First-principles data

HSE06 predicts that CuTa$_2$O$_6$(100) surface (space group P$\bar{1}$) (thickness t = 3.6 Å) (remark: not the ground state) has an ionization potential of 7.42 eV.